Calculated properties

- SiO2 in P21/c, (001)-oriented surface, t_film = 12.3 Å: AM05 (remark: doubtful: it includes the strain energy of another functional's geometry) surface energy σ 0.66 J/m²; vs observed: SiO2 (phase not stated): mean surface energy 0.287 J/m² (surface free energy in vacuo)
- HfZrTi4N6 in P3m1, neutral Ti vacancy (site 3 of 4), 48-atom cell: DFT (PBEsol) electronic density of states near the Fermi level (within about 0.4 eV) 0.354 states/eV per atom
- ordered Hf2.5Zr0.5C2N in P3m1, neutral vacancy on the C sublattice (VC) (site 3 of 4), 48-atom supercell, referenced to the pure elements: DFT (PBEsol) defect formation energy 1.56 eV
- Mg2AgGeTe4 in I-42m, neutral Mg self-interstitial (Mg(i)), 32-atom supercell, referenced to the pure elements: r²SCAN+D3(BJ) defect formation energy -1.47 eV
- Mg6AgAl in I4/mmm: DFT (LDA) (remark: doubtful: it includes the strain energy of another functional's geometry) heat of formation -0.04 eV/atom
- Co3Si2 in P-3m1, (10-10) surface, 9.7 Å film: hybrid DFT (HSE06) work function φ 4.53 eV
- Zn2NBr in Pna21, (100)-oriented surface, t_film = 12.4 Å: SOGGA ionization energy 5.62 eV
- K2CuO2 in I4/mmm: PBEsol+U electronic density of states near the Fermi level (within about 0.2 eV) 0.796 states/eV per atom, degree of spin polarisation around EF -100 %, largest atomic spin magnetic moment 0.321 Bohr magnetons
- Co4Pt3 in I4/mmm: DFT (PBEsol) total magnetic moment per atom 1.12 μB per atom
- IrNi5Zn4 in P4/mmm, (110)-oriented surface, t_film = 7.4 Å: TM electronic density of states near the Fermi level (within about 0.2 eV) 0.725 states/eV per atom
- MgIrP in P21/c, substitutional Pt impurity at the Ir site (PtIr), substitution level 1/8: DFT (PBEsol) substitution energy E_sub 0.00 eV
- WC-type WN, substitutional La impurity at the W site (LaW), substitution level 1/18: DFT (PBEsol) electronic density of states near the Fermi level (within about 0.4 eV) 0.405 states/eV per atom
- Zr2AgSe4 in I41/amd, substitutional Sb impurity at the Ag site (SbAg), substitution level 1/4: vdW-DF-C09 electronic density of states near the Fermi level (within about 0.4 eV) 0.580 states/eV per atom
- Cs2VF4 in I4/mmm, (001) surface, 14.6 Å film: vdW-DF2 (remark: not the ground state; doubtful: the k-mesh, or the interpolation on it, may be too coarse) total magnetic moment per atom 0.42 μB per atom
- Pd4Ga3Ge in R3, neutral vacancy on the Ge sublattice (VGe), 32-atom supercell, referenced to the pure elements: DFT (PBEsol) defect formation energy 1.48 eV
- Ti5ZnSb2 in I4/mcm, (101)-oriented surface, t_film = 11.4 Å: DFT (r2SCAN) electronic density of states near the Fermi level (within about 0.2 eV) 0.938 states/eV per atom